Relaxed structures from a DFT study of the reaction SiH2Cl* → SiH2* + Cl* (further dissociation; following SiH2Cl2 → SiH2Cl* + Cl*; the grafted Si is bonded to three Ta of the surface) on bare Ta(110)

They can include metastable forms and reference structures, such as a clean host or a free molecule. Learned potentials proposed many of the starting structures, and made any amorphous part.

A slab (Cl2H2SiTa64), relaxed in r2SCAN+rVV10 with the first 32 atoms held:
69
Lattice="11.4097 0 0 -3.8032 10.7572 0 0 0 22.5" pbc="T T F"
Ta 0.951 1.345 6
Ta 3.803 1.345 6
Ta 6.656 1.345 6
Ta 9.508 1.345 6
Ta 0 4.034 6
Ta 2.852 4.034 6
Ta 5.705 4.034 6
Ta 8.557 4.034 6
Ta -0.951 6.723 6
Ta 1.902 6.723 6
Ta 4.754 6.723 6
Ta 7.606 6.723 6
Ta -1.902 9.412 6
Ta 0.951 9.412 6
Ta 3.803 9.412 6
Ta 6.656 9.412 6
Ta 0 0 8.329
Ta 2.852 0 8.329
Ta 5.705 0 8.329
Ta 8.557 0 8.329
Ta -0.951 2.689 8.329
Ta 1.902 2.689 8.329
Ta 4.754 2.689 8.329
Ta 7.606 2.689 8.329
Ta -1.902 5.379 8.329
Ta 0.951 5.379 8.329
Ta 3.803 5.379 8.329
Ta 6.656 5.379 8.329
Ta -2.852 8.068 8.329
Ta 0 8.068 8.329
Ta 2.852 8.068 8.329
Ta 5.705 8.068 8.329
Ta 0.938 1.334 10.617
Ta 6.659 1.342 10.645
Ta 9.506 1.351 10.628
Ta 5.71 4.023 10.65
Ta 8.564 4.036 10.645
Ta -0.977 6.714 10.619
Ta 4.765 6.728 10.632
Ta 7.6 6.715 10.627
Ta 3.818 9.424 10.626
Ta 6.653 9.421 10.637
Ta 3.808 1.341 10.656
Ta 0.004 4.034 10.65
Ta 2.857 4.04 10.695
Ta 1.893 6.713 10.679
Ta -1.911 9.417 10.653
Ta 0.954 9.413 10.686
Ta 2.82 0.038 12.881
Ta 5.704 0.034 12.905
Ta 11.376 0.043 12.884
Ta 1.835 2.607 12.932
Ta 4.815 2.642 12.922
Ta 7.621 2.669 12.892
Ta 10.454 2.693 12.882
Ta 6.704 5.344 12.864
Ta -1.89 5.418 12.895
Ta 0.947 5.369 12.94
Ta 3.87 5.439 12.948
Ta 2.947 8.074 12.94
Ta 5.718 8.052 12.884
Ta 8.452 8.074 12.891
Ta 4.758 10.738 12.877
Ta -0.198 8.066 12.965
Cl 3.163 3.779 14.725
Si 1.376 7.238 14.787
H 2.586 8.35 14.818
H 0.148 8.362 14.826
Cl 1.415 6.725 16.779

A slab (Cl2H2SiTa64), relaxed in r2SCAN+rVV10 with the first 32 atoms held:
69
Lattice="11.4097 0 0 -3.8032 10.7572 0 0 0 22.5" pbc="T T F"
Ta 0.951 1.345 6
Ta 3.803 1.345 6
Ta 6.656 1.345 6
Ta 9.508 1.345 6
Ta 0 4.034 6
Ta 2.852 4.034 6
Ta 5.705 4.034 6
Ta 8.557 4.034 6
Ta -0.951 6.723 6
Ta 1.902 6.723 6
Ta 4.754 6.723 6
Ta 7.606 6.723 6
Ta -1.902 9.412 6
Ta 0.951 9.412 6
Ta 3.803 9.412 6
Ta 6.656 9.412 6
Ta 0 0 8.329
Ta 2.852 0 8.329
Ta 5.705 0 8.329
Ta 8.557 0 8.329
Ta -0.951 2.689 8.329
Ta 1.902 2.689 8.329
Ta 4.754 2.689 8.329
Ta 7.606 2.689 8.329
Ta -1.902 5.379 8.329
Ta 0.951 5.379 8.329
Ta 3.803 5.379 8.329
Ta 6.656 5.379 8.329
Ta -2.852 8.068 8.329
Ta 0 8.068 8.329
Ta 2.852 8.068 8.329
Ta 5.705 8.068 8.329
Ta 0.954 1.344 10.64
Ta 9.512 1.348 10.614
Ta 3.797 1.354 10.65
Ta 6.653 1.35 10.645
Ta -0.016 4.024 10.637
Ta 8.558 4.024 10.624
Ta -0.955 6.724 10.639
Ta 1.906 6.723 10.646
Ta 4.777 6.742 10.636
Ta 7.615 6.727 10.634
Ta -1.904 9.417 10.643
Ta 6.651 9.409 10.643
Ta 2.847 4.028 10.672
Ta 5.709 4.034 10.668
Ta 0.948 9.415 10.659
Ta 3.799 9.415 10.686
Ta 2.823 0.039 12.894
Ta 5.669 0.042 12.917
Ta 8.614 0.078 12.935
Ta 4.773 2.638 12.926
Ta 1.916 2.673 12.9
Ta 7.626 2.681 12.862
Ta 10.455 2.687 12.883
Ta 0.847 5.388 12.932
Ta 6.748 5.38 12.908
Ta 9.481 5.379 12.871
Ta 5.754 8.023 12.895
Ta -0.02 8.079 12.885
Ta 8.54 8.076 12.881
Ta 7.597 10.745 12.881
Ta 3.983 5.36 12.959
Ta 2.79 8.016 12.995
Cl 3.477 9.696 14.746
H 1.216 4.976 14.776
H 3.637 4.992 14.805
Si 2.412 6.135 14.816
Cl 2.394 6.507 16.837

A slab (Cl2H2SiTa64), relaxed in r2SCAN+rVV10 with the first 32 atoms held:
69
Lattice="11.4097 0 0 -3.8032 10.7572 0 0 0 22.5" pbc="T T F"
Ta 0.951 1.345 6
Ta 3.803 1.345 6
Ta 6.656 1.345 6
Ta 9.508 1.345 6
Ta 0 4.034 6
Ta 2.852 4.034 6
Ta 5.705 4.034 6
Ta 8.557 4.034 6
Ta -0.951 6.723 6
Ta 1.902 6.723 6
Ta 4.754 6.723 6
Ta 7.606 6.723 6
Ta -1.902 9.412 6
Ta 0.951 9.412 6
Ta 3.803 9.412 6
Ta 6.656 9.412 6
Ta 0 0 8.329
Ta 2.852 0 8.329
Ta 5.705 0 8.329
Ta 8.557 0 8.329
Ta -0.951 2.689 8.329
Ta 1.902 2.689 8.329
Ta 4.754 2.689 8.329
Ta 7.606 2.689 8.329
Ta -1.902 5.379 8.329
Ta 0.951 5.379 8.329
Ta 3.803 5.379 8.329
Ta 6.656 5.379 8.329
Ta -2.852 8.068 8.329
Ta 0 8.068 8.329
Ta 2.852 8.068 8.329
Ta 5.705 8.068 8.329
Ta 0.949 1.348 10.637
Ta 9.506 1.345 10.643
Ta 3.8 1.362 10.643
Ta 6.656 1.372 10.611
Ta -0.008 4.031 10.637
Ta 2.845 4.035 10.628
Ta 5.707 4.043 10.64
Ta 8.552 4.031 10.631
Ta -0.944 6.72 10.644
Ta 1.905 6.699 10.631
Ta 4.762 6.719 10.642
Ta 7.609 6.719 10.625
Ta -1.892 9.412 10.703
Ta 0.949 9.402 10.694
Ta 3.803 9.418 10.665
Ta 6.657 9.41 10.659
Ta -0.014 0.047 12.861
Ta 5.648 0.186 12.939
Ta 1.857 2.712 12.881
Ta 7.576 2.672 12.885
Ta 10.44 2.689 12.883
Ta 4.694 2.765 12.901
Ta 3.833 5.35 12.876
Ta -1.889 5.361 12.866
Ta 0.977 5.382 12.889
Ta 6.696 5.377 12.882
Ta 0.008 8.013 12.942
Ta 2.883 7.957 12.943
Ta 8.54 7.999 12.948
Ta 5.719 8.053 12.898
Ta 4.773 10.74 12.923
Ta 2.836 0.096 12.977
H 2.424 8.235 14.79
Cl -1.456 9.15 14.782
Si 3.142 9.731 14.779
H 1.647 10.505 14.782
Cl 3.534 9.866 16.79

A slab (Cl2H2SiTa64), relaxed in r2SCAN+rVV10 with the first 32 atoms held:
69
Lattice="11.4097 0 0 -3.8032 10.7572 0 0 0 22.5" pbc="T T F"
Ta 0.951 1.345 6
Ta 3.803 1.345 6
Ta 6.656 1.345 6
Ta 9.508 1.345 6
Ta 0 4.034 6
Ta 2.852 4.034 6
Ta 5.705 4.034 6
Ta 8.557 4.034 6
Ta -0.951 6.723 6
Ta 1.902 6.723 6
Ta 4.754 6.723 6
Ta 7.606 6.723 6
Ta -1.902 9.412 6
Ta 0.951 9.412 6
Ta 3.803 9.412 6
Ta 6.656 9.412 6
Ta 0 0 8.329
Ta 2.852 0 8.329
Ta 5.705 0 8.329
Ta 8.557 0 8.329
Ta -0.951 2.689 8.329
Ta 1.902 2.689 8.329
Ta 4.754 2.689 8.329
Ta 7.606 2.689 8.329
Ta -1.902 5.379 8.329
Ta 0.951 5.379 8.329
Ta 3.803 5.379 8.329
Ta 6.656 5.379 8.329
Ta -2.852 8.068 8.329
Ta 0 8.068 8.329
Ta 2.852 8.068 8.329
Ta 5.705 8.068 8.329
Ta 0.943 1.343 10.643
Ta 3.789 1.359 10.613
Ta 9.509 1.369 10.598
Ta -0.005 4.039 10.64
Ta 2.847 4.041 10.635
Ta 8.552 4.035 10.62
Ta -0.947 6.719 10.634
Ta 1.906 6.715 10.63
Ta 4.766 6.714 10.643
Ta 7.607 6.704 10.614
Ta 6.644 1.338 10.696
Ta 5.694 4.031 10.669
Ta -1.894 9.409 10.689
Ta 0.952 9.425 10.667
Ta 3.805 9.411 10.676
Ta 6.674 9.408 10.658
Ta 8.691 0.135 12.846
Ta 2.833 0.132 12.902
Ta 1.856 2.742 12.888
Ta 4.629 2.677 12.92
Ta 10.435 2.683 12.893
Ta -1.882 5.345 12.853
Ta 3.829 5.348 12.878
Ta 0.938 5.402 12.89
Ta 6.697 5.398 12.877
Ta 8.518 7.95 12.936
Ta 2.776 7.976 12.924
Ta 5.716 8.049 12.928
Ta -0.025 8.062 12.931
Ta -3.768 10.747 12.902
Ta 7.612 2.736 12.957
Ta 1.962 10.659 13.047
H 1.401 8.926 14.01
Si 4.056 9.353 14.642
Cl -1.67 9.267 14.728
Cl 6.096 1.848 14.805
H 3.968 9.434 16.132

A slab (Cl2H2SiTa64), relaxed in r2SCAN+rVV10 with the first 32 atoms held:
69
Lattice="11.4097 0 0 -3.8032 10.7572 0 0 0 22.5" pbc="T T F"
Ta 0.951 1.345 6
Ta 3.803 1.345 6
Ta 6.656 1.345 6
Ta 9.508 1.345 6
Ta 0 4.034 6
Ta 2.852 4.034 6
Ta 5.705 4.034 6
Ta 8.557 4.034 6
Ta -0.951 6.723 6
Ta 1.902 6.723 6
Ta 4.754 6.723 6
Ta 7.606 6.723 6
Ta -1.902 9.412 6
Ta 0.951 9.412 6
Ta 3.803 9.412 6
Ta 6.656 9.412 6
Ta 0 0 8.329
Ta 2.852 0 8.329
Ta 5.705 0 8.329
Ta 8.557 0 8.329
Ta -0.951 2.689 8.329
Ta 1.902 2.689 8.329
Ta 4.754 2.689 8.329
Ta 7.606 2.689 8.329
Ta -1.902 5.379 8.329
Ta 0.951 5.379 8.329
Ta 3.803 5.379 8.329
Ta 6.656 5.379 8.329
Ta -2.852 8.068 8.329
Ta 0 8.068 8.329
Ta 2.852 8.068 8.329
Ta 5.705 8.068 8.329
Ta 0.959 1.333 10.648
Ta 6.653 1.34 10.647
Ta 3.815 1.36 10.627
Ta -0.002 4.034 10.634
Ta 2.857 4.034 10.614
Ta 8.563 4.041 10.615
Ta -0.953 6.726 10.637
Ta 1.888 6.705 10.601
Ta 4.762 6.723 10.628
Ta 7.606 6.711 10.62
Ta 9.512 1.348 10.69
Ta 5.708 4.04 10.661
Ta -1.892 9.409 10.691
Ta 0.945 9.416 10.665
Ta 3.808 9.41 10.671
Ta 6.674 9.405 10.666
Ta 1.917 2.705 12.831
Ta 7.528 2.758 12.84
Ta 2.942 0.081 12.933
Ta 4.697 2.709 12.898
Ta 0.935 5.38 12.884
Ta 3.837 5.362 12.861
Ta 6.682 5.411 12.909
Ta 9.502 5.362 12.865
Ta 2.739 7.919 12.862
Ta 5.681 8.049 12.925
Ta 8.537 7.972 12.939
Ta -0.013 8.05 12.896
Ta 8.631 0.066 13.012
Ta -0.907 2.75 12.964
Ta -3.714 10.726 12.967
Ta 1.997 10.73 12.982
H 7.2 1.109 13.926
Si 3.862 9.187 14.69
Cl 10.157 1.085 14.833
Cl -2.078 9.548 14.757
H 3.883 9.227 16.184

A slab (Cl2H2SiTa64), relaxed in r2SCAN+rVV10 with the first 32 atoms held:
69
Lattice="11.4097 0 0 -3.8032 10.7572 0 0 0 22.5" pbc="T T F"
Ta 0.951 1.345 6
Ta 3.803 1.345 6
Ta 6.656 1.345 6
Ta 9.508 1.345 6
Ta 0 4.034 6
Ta 2.852 4.034 6
Ta 5.705 4.034 6
Ta 8.557 4.034 6
Ta -0.951 6.723 6
Ta 1.902 6.723 6
Ta 4.754 6.723 6
Ta 7.606 6.723 6
Ta -1.902 9.412 6
Ta 0.951 9.412 6
Ta 3.803 9.412 6
Ta 6.656 9.412 6
Ta 0 0 8.329
Ta 2.852 0 8.329
Ta 5.705 0 8.329
Ta 8.557 0 8.329
Ta -0.951 2.689 8.329
Ta 1.902 2.689 8.329
Ta 4.754 2.689 8.329
Ta 7.606 2.689 8.329
Ta -1.902 5.379 8.329
Ta 0.951 5.379 8.329
Ta 3.803 5.379 8.329
Ta 6.656 5.379 8.329
Ta -2.852 8.068 8.329
Ta 0 8.068 8.329
Ta 2.852 8.068 8.329
Ta 5.705 8.068 8.329
Ta 0.964 1.362 10.604
Ta 3.806 1.353 10.642
Ta 6.65 1.37 10.617
Ta -0.003 4.035 10.632
Ta 2.857 4.026 10.632
Ta 5.71 4.037 10.636
Ta 8.553 4.037 10.635
Ta -0.946 6.71 10.627
Ta 1.897 6.7 10.605
Ta 4.759 6.709 10.62
Ta 7.615 6.73 10.643
Ta 9.499 1.341 10.654
Ta -1.905 9.407 10.719
Ta 0.945 9.405 10.689
Ta 3.805 9.424 10.69
Ta 6.655 9.407 10.693
Ta 0.031 0.145 12.885
Ta 1.854 2.699 12.883
Ta 4.698 2.736 12.897
Ta 7.564 2.684 12.87
Ta 10.421 2.709 12.877
Ta 3.858 5.341 12.89
Ta -1.87 5.377 12.871
Ta 0.998 5.366 12.88
Ta 6.707 5.383 12.871
Ta 2.836 7.931 12.869
Ta 0.007 7.959 12.926
Ta 5.65 7.98 12.932
Ta 8.564 0.032 12.965
Ta 2.835 0.077 12.967
Ta 5.69 0.143 12.977
Ta 8.552 8.014 13.001
Cl 6.78 9.389 14.704
Cl -1.239 9.107 14.805
Si 3.128 9.598 14.783
H 1.838 10.626 14.873
H 3.367 9.528 16.25
